First-principles data

| Compound | Symmetry | Theory | Density [g/cm³] | expt. |
|---|---|---|---|---|
| RbPb2Cl5 | I4/mcm, tetragonal | DFT (PBEsol) | 5.00 | RbPb2Cl5 (monoclinic, P21/c): density = 5.041 g/cm³ |